According to TASK, interstitial C near the interface of SiO2 on 4H-SiC(11-20) (0.7 Å into the 4H-SiC from interface 2, bonded to 1 C + 3 Si at charge +2, bonded to 1 C + 3 Si at charge -2) (remark: one site in one model; a metastable level in HSE06; includes a wider rearrangement of the stack; the defect moves or rebonds away from this site; not converged with the cell's size; the same calculation in HSE06 missed its lab check) has a transition level above valence band of 4H-SiC (0/-1) of 2.44 eV and a transition level above valence band of 4H-SiC (-1/-2) of 1.66 eV.